| Compound | Method | Remark | Height h of Mn above the top atoms of the bare surface [angstrom] | Mn displacement from the ideal lattice site [angstrom] | Shortest d(Mn–Ir) [angstrom] | net Bader charge of Mn [e] | Change in the slab's magnetic moment [μB] | Maximum atomic displacement d_max in the host [angstrom] |
|---|---|---|---|---|---|---|---|---|
| Mn_Ir in Ir(100) (site depth 3.8 Å) | rev-vdW-DF2 | the real surface reconstructs, unlike this one | -3.79 | 0.02 | 2.70 | 0.78 | 1.8 | 0.03 |